Calculations on AlMn [Pm$\bar{3}$m] (biaxial ε$_{∥}$ = +1.6%, (110) plane) with M06-SX yield a theoretical energy band gap of 0.00 eV.